With rev-vdW-DF2//r²SCAN+rVV10, we obtain for the removal of one surface atom as AlCl3(g) on (0001) surface of AlN, three quarters of its topmost aluminum atoms capped by OH and the remainder by H2O, following adsorption of 4.0 HCl per square nanometer (1.00 nm² supercell) (remark: not checked against measurements; a rebuilt layer, which a real surface needn't reach; an upper bound; the polar slab has an unscreened field; the starting surface has a lower form) a minimum removal energy over the sites sampled, any ligands coming from the surface of 3.60 eV.